DFT results

vitreous As$_{2}$Se$_{3}$, reaction As-Se + H2 → As-H + H-Se of one molecule with one As-Se bond, a single typical 2.42 Å bond between the attacked As (bound to 3 Se) and the leaving Se (bound to 2 As, bond angle 91°) / r²SCAN+rVV10 (remark: a learned potential made the glass) / zero-point correction to the energy of the molecule beside the bond before it reacts (relative to the free gas and the empty glass) 0.07 eV
Al$_{7}$BN$_{8}$ (space group Cm, monoclinic), substitutional Ba impurity at the Al site, chemically ordered alloy, 4b site, 4 N neighbors, mean bond length 1.90 Å / r²SCAN with HSE06 band edges (remark: an unsure finite-size correction; the host's gap may be too narrow; this method missed its lab check) / transition level above valence band (+3/+2) 0.78 eV / transition level below conduction band (+3/+2) 4.31 eV